First-principles data

According to r2SCAN meta-GGA, antipolar Pbca-Hf0.5Zr0.5O2 with 6.25% of the host cations replaced by lutetium and 1.56% of the oxygen sites left vacant to compensate (+2% biaxial strain relative to the polar phase's (111) plane, lowest-energy orientation for this phase, one Hf15Zr15Lu2O63 SQS cell) (remark: not checked against measurements) has a film energy relative to the polar orthorhombic phase (Pca2_1) film of -4.5 meV per formula unit.